Q: What does MS2 give for AgCu₂Ge (F-43m) (at 6 GPa)?
A: The DOS within ~0.2 eV of E_F is 0.217 states/eV per atom and the mean Fermi velocity ⟨v_F⟩ is 10.65 10⁵ m/s.

Q: What does r2SCAN give for In₃As₂Sb (Cm) (Cm order with 50% unlike pairs)?
A: The energy per atom referenced to the Cm-ordered phase with 44% unlike pairs is -4.494 meV/atom.

Q: What does rev-vdW-DF2 give for PbSiP2 (R3m) (at 2 GPa)?
A: The volumetric change is -6.551 %.

Q: What does HSE03 give for ordered CuIn₀.₅Ga₀.₅O₂ (P-6m2)?
A: The calculated lowest direct bandgap is 2.426 eV.

Task: estimate the HSE06@PBE result for ordered AlP₀.₅As₀.₅ (P3m1) (+3% biaxial strain in the (0001) plane).
Answer: calculated lowest direct bandgap 2.076 eV

Q: What does PET-MAD-S 1.6 (machine-learned potential) give for Cs₂SnPbI₆ (P4/mmm)?
A: The polycrystalline shear modulus in the Voigt-Reuss-Hill approximation is 7.53 GPa, the modulus of elasticity (Hill average) is 19.41 GPa, the single-crystal elastic constant C11 is 24.97 GPa, the single-crystal elastic constant C12 is 16.47 GPa, the single-crystal elastic constant C13 is 4.63 GPa and the single-crystal elastic constant C33 is 36.80 GPa.

Q: What does SevenNet-0 (machine-learned potential) give for SrCaNi4As4 (C2/m) (+1% uniaxial strain along [100])?
A: The ΔE vs. the undeformed cell is 0.361 meV/atom and the applied uniaxial stress (σ > 0 for tension) is 0.652 GPa.

Task: estimate the PBE+D3(BJ) result for BiSbTe₃ (R3m) (-4.5% uniaxial strain along [11-20], other dimensions held).
Answer: ΔE vs. the undeformed cell 18.71 meV/atom and applied uniaxial stress (σ > 0 for tension) -4.043 GPa

Task: estimate the PBE0@PBE result for a freestanding sheet of SrPbPI.
Answer: calculated E_g 2.3 eV

Task: estimate the optB88-vdW result for W₃TaGeSi₇ (Cm).
Answer: DOS within ~0.4 eV of E_F 0.215 states/eV per atom

Q: What does MACE-MPA-0 (machine-learned potential) give for Ni₂AsBr (P-6m2)?
A: The volume per atom is 17 Å³/atom.

Q: What does PBEsol give for ordered Sn₀.₅Ge₀.₂₅Si₀.₂₅ (P-4m2) (-1% biaxial strain in the (001) plane)?
A: The volume per atom is 27 Å³/atom.